Formula, Symmetry, Method, Specific heat at constant volume at 298 K [J/g·K]
Ag2Ga2Te3S, C2, r²SCAN+rVV10, 0.247
SrGe2P2, P42mc, DFT-r2SCAN, 0.386
AlAgSeS, "Cc, #9", DFT-r2SCAN, 0.366
indium orthoarsenate, "I41/amd, #141", DFT-r2SCAN, 0.434
MoNiF6, "R-3, #148", r²SCAN+U, 0.619
rock salt terbium(III) nitride, -, DFT-r2SCAN, 0.245
NbFeNi2O6, "R3, #146", r²SCAN+U, 0.531
digallium tetrachloride, "Pnna, #52", r²SCAN+rVV10, 0.499
ScAs3O9, "Cc, #9", DFT-r2SCAN, 0.558
GaPt2Zr2Sb, "I-42d, #122", DFT-r2SCAN, 0.186
Ti4Y2O11, "C2/c, #15", DFT-r2SCAN, 0.579
ThTa2O7, C2/m, DFT-r2SCAN, 0.267
Mn3O4, I41/amd, r²SCAN+U, 0.587
CeLa3Na4S8, "R-3m, #166", r²SCAN+rVV10, 0.415
SnSc2MnO6, "R3, #146", r²SCAN+U, 0.538
technetium(IV) oxide, "P21/c, #14", DFT-r2SCAN, 0.415